formula, space group, system, method, remark, result, lab value
In3Al2N3P2, Cm, -, r2SCAN meta-GGA, -, atomic volume 16.7 Å³ per atom, -
CaZnPH, P63mc, -, DFT (PBEsol), -, density ρ 3.526 g/cm^3; mean nearest-neighbour (NN) spacing 2.036 angstrom; a 3.976 angstrom; cell length c 9.456 angstrom; first-shell ⟨d⟩ at the Zn site 1.690 angstrom, -
Ga2SnI6, R3, -, r²SCAN+D3(BJ), -, ΔH_f -0.78 eV/atom, -
BaTiSe3 (barium titanium selenide), P3m1, cell parameters taken from BaTiS3, LAK, -, m_e* 0.92 m_e, -
Sr3MoSe6, C2/m, -, HSE06 hybrid DFT, "doubtful: a missing or small moment may come from starting with too little spin, or none", calculated energy band gap 0.00 eV, -
C6F8O4, P-1, "+3% uniaxial strain along [100], other dimensions held", r²SCAN+D3(BJ), doubtful, m_e* 5.92 m_e, -
C2H8CoN2O4Te2, P21/c, at 8 GPa, HSE06 hybrid DFT, -, m_e* 1.12 m_e, -
FeSbTe, P21/c, -, revTPSS, -, hole effective mass (harmonic mean over directions) 0.711 m_e, -
ZnS (zinc monosulfide), P63mc, +2.4% uniaxial deformation along [11-20], Stillinger-Weber (force field), -, energy difference ΔE with respect to the unstrained lattice 2.132 meV/atom; applied uniaxial stress (σ > 0 for tension) 1.564 GPa, -
TaCoRu, P63/mmc, -, HSE06 hybrid DFT, -, ΔH_f -0.19 eV/atom, -
Sn4Si9C, Cm, +0.8% uniaxial deformation along [001], r2SCAN meta-GGA, -, distance from C to its farthest first-shell neighbor 2.175 angstrom; strain averaged over the two transverse directions -0.146 %, -
ScTiPd6, P4/mmm, +2% biaxial strain in the (001) plane, HSE06 hybrid DFT, doubtful, electronic density of states near the Fermi level (within about 0.2 eV) 0.198 states/eV per atom, -
Mg4CdSe2Te3, R3m, -, HSE06 hybrid DFT, -, calculated energy band gap 2.19 eV, -
TiGaF6, R-3, -, r2SCAN meta-GGA, -, lowest optical phonon frequency at Γ (imaginary shown as negative) -724.5 1/cm, -
PbZnSeTe, P3m1, -, WC, -, hole effective mass (harmonic mean over directions) 0.370 m_e, -
Cs3VTe4, I-43m, -, vdW-DF3-opt2, -, m_e* 0.98 m_e, -
TiSi (titanium monosilicide), Cmmm, -, HSE06 hybrid DFT, -, ΔH_f -0.57 eV/atom, "TiSi (Pnma): formation enthalpy -164.6 kJ/mol, or -0.853 eV/atom (298 K)"
La4Ga3, R-3, -, PET-OMAD-S (machine-learned potential), -, lowest optical phonon frequency at Γ (imaginary shown as negative) -31.93 1/cm, -
Pb4SSe2Te, P4/mmm, -, DFT-LDA, -, ΔH_f -0.47 eV/atom, -
PtNi3Si2, P-6m2, -, DFT (PBEsol), -, electronic density of states near the Fermi level (within about 0.2 eV) 0.555 states/eV per atom, -
PbHg4S3Se2, Imm2, -, r2SCAN meta-GGA, -, atomic volume 29.2 Å³ per atom, -
Ba2FePbO6, Fm-3m, external pressure of 3 GPa, PET-OMat-S (machine-learned potential), not the ground state, atomic volume 14.3 Å³ per atom, -
PtZn7Ni, Fmm2, -, MACE-MPA-0 (machine-learned potential), -, lowest optical phonon frequency at Γ (imaginary shown as negative) 81.54 1/cm, -
Ag4CuNiSn2, Pm, +1% uniaxial deformation along [100], BLYP, doubtful: it relaxed to a cell whose proportions differ from the given one's by over 8%, atomic volume 19.5 Å³ per atom, -